## polar orthorhombic (space group No. 29) ZrO₂ co-substituted with Gd (12.5% of cation sites) and Si (6.25% of cation sites) plus compensating O-site vacancies (3.12% of O sites), zero external stress, one Zr₂₆Gd₄Si₂O₆₂ SQS supercell, one domain, index 1 for the long axis and 3 for the polar axis, pointing along P relative to fluorite
r2SCAN+rVV10 results
remark: the polar phase is strongly distorted; functionals disagree widely
frozen-ion piezoelectric constant e33: 0.48 C/m²
ionic contribution to the piezoelectric coefficient e33: -0.98 C/m²

## a single Cu adatom on two layers of pseudomorphic Ru on Ir(111)
r2SCAN+rVV10 results
remark: the program warned about an electronic state; the added element's arrangement is assumed
shortest adatom–Ru bond length at the saddle point of the hop with the lowest activation energy: 2.43 Å
Δz from the clean surface's topmost atom, at the saddle point of the hop with the lowest activation energy: 1.95 Å
Bader charge at the saddle point of the lowest-barrier hop: 0.05 e
absolute Hirshfeld spin moment of the adatom at the saddle point of the easiest hop: 0.00 μ_B

## WO2(CH3)Cl adsorbed on W(110)
rev-vdW-DF2 results
remark: some starts fell apart, so it may be short-lived
sum of net atomic Bader charges over the adsorbate: -1.41 e
adsorption-induced work function change at a coverage of one adsorbate per 1.14 nm²: 0.04 eV
highest harmonic wavenumber of the adsorbate: 3022 cm^-1

## N₂H₄(ads) on Cl-precovered Mo(110) with an Cl areal density of 5.3 × 10^14 cm⁻², periodic surface cell of 1.12 square nanometres
rev-vdW-DF2 results
sum of net atomic Bader charges over the adsorbate: 0.11 e
work-function difference between the surface with and without the adsorbate: -0.83 eV
highest harmonic wavenumber of the adsorbate: 3365 cm^-1

## otherwise clean Si(001)-2×1, calculated in a cell of four dimers, reaction H* + H* → H2(g) (recombinative desorption) at neighbouring atoms of two dimers in one row (Si-H and Si-H), 1.18 nm² cell
r2SCAN+rVV10 results
remark: not checked against measurements; a bare dimer is flat rather than buckled in some state; a state with two lone dangling bonds may have a lower, spin-polarized form
reaction energy to the separated products: 1.97 eV
reaction energy to the adsorbed products, before desorption: 2.12 eV

## monoclinic ZrO₂, substitutional antimony on the zirconium site (SbZr), charge 0, spin 1/2, about C1 symmetry, nucleus: Zr with 7 O at 2.05 to 2.28 Å, 3.89 Å from the atom with the most spin
PBEsol on HSE06 geometries results
remark: this charge is never the stable one
quadrupolar coupling constant of ⁹¹Zr: -21.1 MHz
local spin population from Voronoi analysis: 0.013 electrons

## hydroxylated α-cristobalite SiO₂(101) (single silanols, 4.9 OH/nm²), O atom (in a molecule with no bond to the surface; bonded to H and C; donating an H bond to O) of intact adsorbed EtCOOH, surface concentration Γ = 0.61 nm⁻²
HSE06 ΔSCF on r2SCAN+rVV10 geometries results
remark: its lab check passed, but had no case like this
O 1s core ionization energy (relative to the vacuum level of the surface with no adsorbate, calibrated using one experimental peak): 539.35 eV
ΔBE(O 1s) vs. the substrate peak: 1.40 eV

## unmodified (-111) face of monoclinic-phase HfO₂, reaction Hf(SCH3)* + CH3SH(g) → Hf(SCH3)2* + H* (on O) at a top Hf atom (originally bonded to 6 O), in-plane supercell area: 1.31 nm2
ωB97M-V//r2SCAN+rVV10 results
remark: not checked against measurements
ligand uptake energy (negative = exothermic): -1.48 eV

## amorphous phase of InGaZnO₄ (3 K/ps quench), Zn atom (bonded to 4 O; 2.55 Å from the defect) at an O vacancy holding one H (charge +1; as H on metal; the missing O was bonded to 3 Ga; nearest metals Ga at 1.6 Å, Ga at 2.1 Å, Ga at 2.7 Å, Ga at 2.8 Å and In at 3.3 Å)
r2SCAN results
remark: such values missed their lab check; a learned potential made the glass; includes a lasting rearrangement of the glass
⁶⁷Zn quadrupole coupling constant (C_Q): -17.5 MHz
η (EFG): 0.69

## amorphous hydrogenated carbon (a-C:H) containing 36 at.% hydrogen (C₉₆H₅₄ model), one NH3 molecule, energetically preferred site in one glass model, centered 2.12 Å from the nearest atom of the unperturbed network, closest approach H–C at 2.11 Å
r2SCAN+rVV10 results
remark: not checked against measurements; the glass is a bond-switching model; for the intact gas, which may also react with the glass
dissolution energy (referenced to the free gas, negative if favorable): -0.11 eV
zero-point correction to the dissolution energy: 0.08 eV

## H_i point defect near the interface of a-Al₂O₃ on a-InGa₃Zn₂O₈, z = 0.6 Å into a-InGa₃Zn₂O₈ (z = 0 at interface 1), nearest bonded atoms 1 O at q = +1 and 1 Zn at q = -1
TASK results
remark: one site in one model; the same calculation in HSE06 missed its lab check
effective correlation energy U_eff at charge state 0: -3.78 eV

## amorphous In-Ga-Zn oxide (In:Ga:Zn = 1:2:1), Ga atom (with a share of the trapped electrons; neighbours O at 1.83, 1.89 and 1.91 Å; nearest metal In at 2.92 Å; 1.68 Å from the defect) at an O vacancy (charge 0; the missing O was bonded to 1 In and 2 Ga; nearest metals In at 1.6 Å, Ga at 1.7 Å, Ga at 2.9 Å, In at 3.1 Å and Zn at 3.4 Å)
r2SCAN results
remark: such values missed their lab check; a learned potential made the glass; includes a lasting rearrangement of the glass
C_Q(⁷¹Ga): 20.2 MHz
η (EFG): 0.71

## elementary step CH₂OH* → CH₂* + OH* on Si-terminated RhSi(011) in the MnP structure (b < a < c setting)
harmonic transition-state theory on optB88-vdW//rev-vdW-DF2 results
remark: the same calculation in rev-vdW-DF2 missed its lab check on barriers
log10 of the forward rate constant in s⁻¹ at 200 °C: 7.9
log10 of the forward rate constant in s⁻¹ at 300 °C: 8.6
log10 of the forward rate constant in s⁻¹ at 400 °C: 9.1
log10(k_rev/s⁻¹) at 300 °C, per site at unit coverages: -1.9

## amorphous In-Ga-Zn-O (In:Ga:Zn = 1:1:4), O atom (neighbours Ga at 1.92 Å (which has 4 O), Ga at 1.98 Å (4 O), Zn at 2.06 Å (4 O), Zn at 2.09 Å (4 O); 1.46 Å from the defect) at an O vacancy (charge +2; the missing O was bonded to 1 In, 1 Ga and 2 Zn; nearest metals Zn at 1.7 Å, Zn at 2.1 Å, Ga at 2.3 Å, In at 2.7 Å and Zn at 3.1 Å)
r2SCAN ΔSCF results
remark: not checked against measurements; a learned potential made the glass; without the cell's charged background, about 0.2 eV higher per unit of positive charge
O 1s binding energy relative to the average for oxygen in the defect-free film: 1.28 eV

## As₂Se₃ in non-crystalline form, reaction As-Se + H2O → As-OH + H-Se of one molecule with one As-Se bond, for one 2.43 Å bond taken as typical, leaving Se linking 2 As at 98°, attacked As 3-fold coordinated by Se, before uptake of the gas molecule
r2SCAN+rVV10 results
remark: a learned potential made the glass
net Bader charge of the arsenic atom under attack: 0.55 e
Bader charge q(Se) of the leaving atom: -0.38 e

## hcp Ru in P63/mmc, Ta migration by the vacancy mechanism, path: the lowest for long-range travel, on Ru's site, paired with a vacancy of Ru
r2SCAN results
remark: a rival form or path lies close; the same calculation in PBEsol missed its lab check
lowest principal value of the migration dipole tensor, P_saddle − ⟨P_ground⟩ with the ground state averaged over its orientations (positive when it dilates the lattice): 1.4 eV
intermediate principal value of the saddle-point elastic dipole tensor relative to the orientation-averaged ground state (positive = expansive): 6.6 eV
maximum eigenvalue of the elastic dipole difference P_saddle − ⟨P_gs⟩, with ⟨ ⟩ the average over orientations (positive = expansive): 11.0 eV

## substitutional defect F_Se in an unsupported 1T-ZrSe₂ sheet one monolayer thick
r2SCAN+rVV10+SOC results
remark: a shallow level, mostly set by the cell's size; depends on the cell's size; such values missed their lab check
(+/0) level relative to the valence band maximum: 0.55 eV
(+/0) level's depth below the conduction band minimum: 0.14 eV
vacuum-aligned ε(+1/0): -5.29 eV

## the aqueous cleavage of the Si-Cl bond of Si(OSiH3)3-Cl (a cluster model of SiO2 with leftover Cl) by acid hydrolysis with H3O⁺, 3 further explicit waters, etchant at 1 mol/L, associative path
ωB97M-V/C-PCM//B3LYP-D4 results
remark: this method missed its lab check; probably too high, as the hydronium must stay beside the bond
ΔG(separated reactants → reactant complex) at 25 °C: 49.9 kJ mol⁻¹
free energy of the Si–O bond-forming transition state TS1 relative to the isolated reactants at 25 °C: 85.8 kJ mol⁻¹
free energy ΔG of the reaction intermediate referenced to infinitely separated reactants (adduct, 25 °C): 88.4 kJ mol⁻¹
free-energy change from the separated reactants to the second transition state (Si–Cl bond scission accompanied by hydrogen transfer) at 25 °C: 90.3 kJ mol⁻¹
relative Gibbs energy of the post-reaction complex (25 °C, separated reactants as zero): 61.6 kJ mol⁻¹

## amorphous Al₂O₃ with 7.2 OH per 100 Å² of surface, MoCl5 adsorbed on a full inhibitor layer of butylsilane (bound by SiH3(nBu) + H* → SiC4H11* + H2; 2.7 per nm²), less one molecule per cell,, 1.11 nm² periodic slab model
rev-vdW-DF2//r2SCAN+rVV10 results
remark: not checked against measurements; one patch of a glass that a learned potential made; the slab has a lower form
adsorption energy for molecular (undissociated) adsorption, negative if favourable: -1.14 eV

## gas-phase reaction [HfPh4]2 → 2 HfPh4
a collision-limit estimate on ωB97M-V//PBE0-D3(BJ) results
remark: not checked against measurements; at the collision or kT/h limit
log10 of an upper bound on the high-pressure rate constant in s⁻¹ at 300 °C: 13.1

## dissociation of gas-phase SiHBr₂⁺ into SiBr₂⁺ and H
ωB97M-V//ωB97X-D3(BJ) results
remark: not checked against measurements
dissociation energy at 0 K: 3.61 eV

## amorphous In-Ga-Zn oxide (In:Ga:Zn = 1:1:2), O atom (bonded to 2 In and 1 Zn; 3.59 Å from the defect) at interstitial H (charge +1; as a hydroxyl; nearest metals Zn at 2.3 Å, In at 2.6 Å, In at 2.8 Å, Ga at 2.8 Å and Zn at 3.3 Å)
r2SCAN results
remark: such values missed their lab check; a learned potential made the glass
C_Q(¹⁷O): 5.80 MHz
η (EFG): 0.13

## titanium nitride (TiN) in Fm-3m, No. 225, interstitial iodine diffusion, at rest I takes a site of N and pushes that atom out, under 1 bar each of HI and H2, as if the solution stayed dilute and no compound formed
RPBE + harmonic transition-state theory on rescaled r2SCAN geometries and vibrations results
remark: not checked against measurements; the small cell strains the interstitial, raising its energy; the small cell strains the saddle, raising its energy; a lower path may have been missed
log10 P (permeability in atoms/m/s, T = 100 °C): -223.2
log10 P (permeability in atoms/m/s, T = 400 °C): -116.1
log10 P (permeability in atoms/m/s, T = 800 °C): -66.4

## gaseous ZrBr
PBE0-D3(BJ) results
remark: spin-orbit coupling is treated only roughly; a ground state's spin is unsure
permanent dipole moment: 3.89 D
highest occupied molecular orbital eigenvalue, ε_HOMO: -4.93 eV
calculated HOMO-LUMO separation: 2.97 eV
zero-point vibrational energy (ZPVE): 1.6 kJ mol⁻¹
standard molar entropy at 298 K: 265 J/(mol K)
harmonic wavenumber of the strongest infrared band: 264 cm^-1

## the reactant complex of the gas-phase ligand exchange RhCl3 + Al(C2H5)3 → Rh(C2H5)Cl2 + Al(C2H5)2Cl, singlet
r2SCAN-D4//ωB97X-D3(BJ) results
remark: not checked against measurements; a ground state's spin is unsure
ΔH_298 with respect to the isolated reactants: -145.0 kJ mol⁻¹

## N in place of O at the 180° domain wall on (100) in polar orthorhombic (Pca21) HfO2, with the tetragonal pattern kept and the polar layers in register, charge -1, defect at (0.25, 0.75, 0.25) of the non-polar parent's cell, 3-fold O site, one defect per 51 Å² of wall, wall moving with oxygen staying in its cation tetrahedron
r2SCAN+rVV10 results
remark: not checked against measurements; depends on the cell's width
domain-wall propagation barrier in the absence of the defect, at equal wall area: 0.308 eV

## ZnF₂(110) facet, reaction Zn* + 2 F* + SiCl4(g) → Zn vacancy + ZnFCl(g) + SiFCl3(g) at a top Zn atom (originally bonded to 5 F), in-plane supercell area: 1.65 nm2
r2SCAN+rVV10 results
remark: this method missed its lab check on which materials etch
overall energy of reaction per atom etched: 2.82 eV

## MFM capacitor at V = 0 (film: Pca21 Hf₀.₅Zr₀.₅O₂ (001), both electrodes: W (110)), 8 cation planes thick, ordered alloy, bcc W strained to fit the film, abrupt single-domain model, polarization counted from cubic fluorite, with 1/2 O added and 1/2 H added for each outermost cation at its top interface, polarized away from the top interface
r2SCAN+rVV10 results
remark: not checked against measurements
ratio of the out-of-plane polarization in the middle of the film to that of the bulk: 107 %

## Zr vacancy on Al-terminated P6/mmm Zr4Al3(0001), bulk-truncated surface, most stable termination
RPBE results
remark: the same calculation in r2SCAN missed its lab check on pure metals' adatoms; its lowest form is Al vacancy plus Al on Zr's site
energy barrier to migration: 2.85 eV
effective diffusion barrier, formation energy plus migration barrier, stoichiometric crystal at 300 °C: 5.83 eV
saddle-point energy relative to the unreconstructed defect: 2.46 eV

## gaseous Pd(OAc)⁺, singlet, cation of: (acetato)palladium
B2GP-PLYP-D3(BJ)//ωB97X-D3(BJ) results
ΔE_elec(triplet − singlet): 0.54 eV

## (Be, Ti)-codoped w-AlN with Be on 12.5% and Ti on 12.5% of cation sites, no applied stress, one SQS realization with cell contents Al₃₆Be₆Ti₆N₄₈
PBEsol results
remark: not checked against measurements
lattice parameter a: 3.117 Å
unit-cell parameter c: 4.892 Å

## HfSiO₄ in non-crystalline form, reaction Si-O + H2O → Si-OH + H-O of one molecule with one Si-O bond, for one 1.68 Å Si–O bond selected for low product energy, attacked Si coordinated by 4 O, leaving O by 2 Si, Si–O–Si angle 130°
PBE0-D3(BJ) on r2SCAN+rVV10 geometries results
remark: barely checked against measurements; a learned potential made the glass; other bonds change too; probably about 0.2 eV too low, to judge by coupled cluster on molecules; the search is unsure in glasses with a metal; includes the molecule's move from another atom, where it may react more easily
activation energy relative to the molecule's lowest-energy state next to the bond: 3.17 eV